* a free-standing (111) film of 5 cation layers cut from cubic P-43m HfO2, bare, held to its symmetry: r2SCAN+rVV10 (remark: not checked against measurements; keeps its phase only while its symmetry is held) σ_surf along the 7.16 Å cell vector (tension-positive convention) 5.99 N/m, surface stress perpendicular to the 7.16 Å cell edge (tensile positive) 5.98 N/m, shear surface stress along the 7.16 Å cell edge (absolute value) 0.01 N/m